DFT results

compound	symmetry	method	remark	electronic DOS in a window of about ±0.2 eV centered on the Fermi energy [states/eV per atom]
PbGeCO	P3m1, #156	PBEsol	doubtful	0.164
LuNi₂B₂C	I4/mmm, #139	r2SCAN	-	0.490